Computed values

With PBEsol, we obtain for RhIrAl2 in P4/mmm a crystal density of 10.93 g cm⁻³, an average nearest-neighbor distance ⟨dNN⟩ of 2.577 angstrom, an a of 2.981 angstrom, a unit cell dimension c of 5.967 angstrom and an average Ir-site bond length (8 nearest neighbors) of 2.593 angstrom.
Experimentally, NbC (Fm-3m) has a density of 7.788 g/cm³ and a = 4.449 Å (cubic close-packed). With PBEsol, we obtain for rock-salt NbC in Fm-3m a crystal density of 7.926 g cm⁻³, an average nearest-neighbor distance ⟨dNN⟩ of 2.223 angstrom, an a of 4.447 angstrom and an average Nb-site bond length (6 nearest neighbors) of 2.223 angstrom.